Computed values

1. L12 Cu3Au (Pm-3m, No. 221), crystal structure from r2SCAN: LAK + Boltzmann transport with a constant mean free path (remark: the same calculation in r2SCAN missed its lab check; the mean Hall coefficient's sign depends on the scattering that is assumed) ordinary low-field Hall coefficient RH at 295 K (negative for electrons) -0.057 ×10⁻¹⁰ m³/C
2. bare (111) face of copper, reaction HfCl4 → HfCl3* + Cl* at a full inhibitor layer of pivalic acid (bound by tBuCOOH → C5H9O2* + ½ H2; 3.4 per nm²), less one molecule per cell,, A = 1.48 nm², P = 10 Pa: transition-state theory on rev-vdW-DF2//r²SCAN+rVV10 (remark: not checked against measurements; the inhibitors move aside, over an unknown barrier; with estimated vibrations) Arrhenius activation energy at 250 °C, relative to the adsorbed state 0.47 eV, log10(k/s⁻¹) from the adsorbed state at 250 °C 8.6, log10 kr (reverse reaction, kr in s⁻¹) at 250 °C 9.0, log10 of the site-normalised forward rate (s⁻¹) at 250 °C, reverse step neglected 4.1
3. disilicon dinitride oxide, recoiling N atom, sinoite lattice with c < b < a, 3-fold Si-coordinated site, cell size 200 atoms, temperature 0 K, [0.34 0.45 -1] knock-on, 51° off the vector to a bonded neighbour, Si atom 1.1 Å ahead with a lateral offset of 1.3 Å: r²SCAN molecular dynamics (remark: this method missed its lab check in oxides; from the kinematics of one head-on collision with a free atom) kinematic threshold energy Eth of incident H ions for any lasting lattice damage 65.5 eV, kinematic threshold energy Eth of incident He ions for any lasting lattice damage 23.7 eV, kinematic threshold energy Eth of incident B ions for any lasting lattice damage 16.7 eV, kinematic threshold energy Eth of incident F ions for any lasting lattice damage 16.8 eV, kinematic threshold energy Eth of incident Ar ions for any lasting lattice damage 21.3 eV, kinematic threshold energy Eth of incident As ions for any lasting lattice damage 30.9 eV
4. hydroxylated α-quartz SiO2(0001) (9.7 geminal silanols/nm²), ordered monolayer of the silanetriol C10H7F17O3Si (O-H* + R-Si(OH)3 → O-Si(OH)2R* + H2O, R = 1H,1H,2H,2H-perfluorodecyl), 3.25 molecules per square nanometre, with 2 in the computational cell: r²SCAN+rVV10 on rev-vdW-DF2 geometries (remark: not checked against measurements; the silanes aren't cross-linked) monolayer formation energy per molecule from the uncoated substrate and the vapor (negative values favorable) -1.03 eV
5. BH3 adsorbed on W(110): rev-vdW-DF2 (remark: this method missed its lab check on binding energies) harmonic-oscillator adsorption free energy at 10 Pa, 200 °C -1.94 eV, harmonic-oscillator adsorption free energy at 10 Pa, 300 °C -1.69 eV, harmonic-oscillator adsorption free energy at 10 Pa, 400 °C -1.44 eV
6. free pair of neutral sulfur and cobalt atoms, in the lowest electronic state located: scalar-relativistic r²SCAN highest occupied molecular orbital (HOMO) energy at r = 1.8 Å -5.56 eV
7. β-Si3N4 (0001) with surface densities of 6.0 nm⁻² for NH2 and 6.0 nm⁻² for NH, N atom (in C2H11AlHfN3; bonded to 2 H, Al and Hf) of the adsorbed product of the step Hf-N-H* + AlMe3 → Hf-N-AlMe2* + CH4 (earlier: HfCl4 binds at N-H and loses Cl as HCl, then NH3 replaces the grafted group's Cl with NH2, releasing HCl (three times)), adsorbed at a surface density of 0.67 × 10¹⁴ per cm²: HSE06 ΔSCF on r²SCAN+rVV10 geometries (remark: its lab check passed, but had no case like this; the product may have lower forms) binding energy Eb of the nitrogen 1s level with respect to the vacuum level of the surface without adsorbates (calibrated to one measured line) 401.88 eV, N 1s binding energy shift relative to the substrate peak 1.44 eV
8. cubic molybdenum (Im-3m, No. 229), free-standing 1.18 nm thick (111) film, d = 13 ML, current parallel to [1-21], T = 300 K: r2SCAN (remark: not checked against measurements) ballistic conductance per unit width 7.23 G₀/nm, ballistic conductance normalised to cross-sectional area 0.473 ×10¹⁵ S/m², ballistic conductance per unit area relative to bulk 0.397, conductivity relative to bulk at the same constant relaxation time 0.141